Computed values

| formula | method | remark | result |
|---|---|---|---|
| amorphous Al₀.₅₅Si₀.₄₅O₁.₇₂₅ | a learned potential | - | dens. 2.545 g/cm³; number density of atoms 75.820 atoms/nm³; coordination number averaged over all cations 4.186 |
| a-IGTO (Sn:In:Ga = 72:23:5) | r2SCAN+rVV10 | a learned potential made the glass | specific heat capacity in the harmonic approximation at 100 K 0.158 J/(g K); specific heat capacity in the harmonic approximation at 150 K 0.235 J/(g K); specific heat capacity in the harmonic approximation at 200 K 0.295 J/(g K); specific heat capacity in the harmonic approximation at 250 K 0.340 J/(g K); specific heat capacity in the harmonic approximation at 300 K 0.373 J/(g K); specific heat capacity in the harmonic approximation at 400 K 0.416 J/(g K) |
| amorphous Si₀.₄₆Y₀.₃₇Al₀.₁₁La₀.₀₆O₁.₇₃ | a learned potential | - | dens. 3.782 g/cm³; number density of atoms 73.344 atoms/nm³; coordination number averaged over all cations 5.220 |
| amorphous As₃₁Ge₃₈Te₃₁ | r2SCAN+rVV10 | a learned potential made the glass; this method failed its lab check; its conductivities tend to be low | Allen-Feldman thermal conductivity at 100 K 0.155 W m⁻¹ K⁻¹; Allen-Feldman thermal conductivity at 150 K 0.165 W m⁻¹ K⁻¹; Allen-Feldman thermal conductivity at 200 K 0.168 W m⁻¹ K⁻¹; Allen-Feldman thermal conductivity at 250 K 0.170 W m⁻¹ K⁻¹; Allen-Feldman thermal conductivity at 400 K 0.172 W m⁻¹ K⁻¹; Allen-Feldman thermal conductivity at 500 K 0.173 W m⁻¹ K⁻¹ |
| amorphous Sn₀.₄₂Ga₀.₃₈Zn₀.₂O₁.₆₁ | r2SCAN with HSE06's shift | a learned potential made the glass | index of refraction at 633 nm 2.008 |
| amorphous Zr₀.₅₅Ta₀.₃₁Nb₀.₀₇Ti₀.₀₇O₂.₁₉ | r2SCAN+rVV10 | a learned potential made the glass | mass density ρ_m 6.17 g/cm³ |
| amorphous aluminum tantalum zirconium silicon oxide (Ta/(Al+Ta+Zr+Si) = 0.37, Zr/(Al+Ta+Zr+Si) = 0.18, Si/(Al+Ta+Zr+Si) = 0.05) | r2SCAN+rVV10 | a learned potential made the glass | specific heat capacity in the harmonic approximation at 500 K 0.502 J/(g K); specific heat capacity in the harmonic approximation at 600 K 0.524 J/(g K) |
| amorphous B55C45 at 1.719 g/cm³ | r2SCAN+rVV10 | a learned potential made the glass | Cahill-Pohl minimum thermal conductivity at 300 K 1.6 W m⁻¹ K⁻¹; Cahill minimum lattice thermal conductivity κ_min at high temperature 2.6 W m⁻¹ K⁻¹; v_L 10.7 km/s; shear wave velocity 6.06 km/s |